Within DFT-r2SCAN, neutral Li in an interstitial position (Li_i) in rhombohedral Sr2YAsO6 in R-3, #148 (supercell size: 30 atoms, reference: pure elements) is found to have a formation energy of 2.35 eV.
monoclinic Ca4O3F2 in C2/m, #12 was studied in DFT-r2SCAN, where its mean electron effective mass equals 0.56 m_e.
Mg6Y2Zr in P6/mmm was studied in HISS, where its density of states within about 0.4 eV of the Fermi level equals 0.642 states/eV per atom.
Sb on the Pt site (Sb_Pt) in tetragonal Pt2AgSe4 in I4_1/amd, #141 (1 out of 8) was studied in DFT-r2SCAN, where its density of states within about 0.4 eV of the Fermi level equals 0.461 states/eV per atom.